Calculated properties

RPBE//rev-vdW-DF2 predicts that the reaction Ti(CH3)Cl* → Ti(CH3)* + Cl* on Al-terminated Al3Ti(110) precovered with 5.7 Al(CH3) per nm² (1.4 nm² cell) (remark: this method puts whole depositions too far uphill; an adsorbed state may be short-lived; the layer has a lower arrangement that the search missed; the search may have missed a lower arrangement of the layer) has a reaction energy (each species adsorbed separately) of 0.21 eV.
rev-vdW-DF2 predicts that the conversion of adsorbed CH$_{3}$CH$_{2}$I to adsorbed CH$_{3}$CHI plus adsorbed hydrogen on Ru(0001) covered beforehand by 0.6 p-cymene per nm² (1.59 nm² cell, cymene: p-cymene) (remark: not checked against measurements) has a reaction energy (each species adsorbed separately) of 1.50 eV.
optB88-vdW//rev-vdW-DF2 predicts that the bond scission of adsorbed SiFN(CH$_{3}$)$_{2}$ that gives N(CH$_{3}$)$_{2}$* and SiF* on the Si-terminated (110) surface of Mo$_{5}$Si$_{3}$ (remark: not checked against measurements) has a reaction energy (each species adsorbed separately) of -0.17 eV.
rev-vdW-DF2 gives the reaction Ni(dmap)2* → Ni(dmap)* + dmap* on Ni/Si-terminated NiSi(010) (axes b < a < c) (dmap: 1-dimethylamino-2-propoxide) (remark: this method puts whole depositions too far uphill) a reaction energy (each species adsorbed separately) of -2.15 eV.
rev-vdW-DF2 predicts that the surface step CH$_{2}$CHCH* + O* → CHCHCH* + OH* on the (111) face of platinum (remark: not checked against measurements) has a reaction energy (each species adsorbed separately) of 0.17 eV.
r2SCAN+rVV10 predicts that the etch step *GeF2 + *O + HF(g) + H2O(g) → *GeF2-F + *O-H + H2O(g) (HF splitting its H-F bond over GeF2 and O, with H2O as the proton's relay) on fluorinated rutile GeO2(110), with 5.6 terminal F and 5.6 bridging F per nm² (at a site with one Ge that starts bonded to O at 1.84, O at 1.84, O at 1.86, O at 1.86, F at 1.92 and F at 1.92 Å, 1.07 nm² cell) (remark: not checked against measurements; other bonds change too; sensitive to the slab's thickness) has a reaction energy (from the separated reactants to the separated products) of 1.29 eV.
r2SCAN+rVV10//rev-vdW-DF2 gives EtCp(ads) → cyclo[C(CH$_{2}$CH$_{2}$)CHCHCHCH](ads) + H(ads) on Ir(100) (remark: not checked against measurements) a reaction energy (each species adsorbed separately) of -0.63 eV.
RPBE//r2SCAN+rVV10 gives the reaction O-SnBr3* + H2O → O-SnBr2(OH)* + HBr (co-reactant's ligand exchange; following O-H* + SnBr4 → O-SnBr3* + HBr; the grafted Sn is bonded to three O of the surface) on amorphous InGaZnO$_{4}$ with 6.9 OH/nm² (1.16 nm² cell) (remark: not checked against measurements; one patch of a glass that a learned potential made; other bonds change too) a reaction energy (from the separated reactants to the separated products) of 0.78 eV, a reaction energy (from the separated reactants to the adsorbed products, before desorption) of 0.68 eV and a desorption energy of the gaseous product of 0.09 eV.